Task: estimate the r2SCAN result for ordered Mg0.5Zn0.5In2GeP4 (P-42m, tetragonal).
Answer: mean atomic volume 23.3 Å^3/atom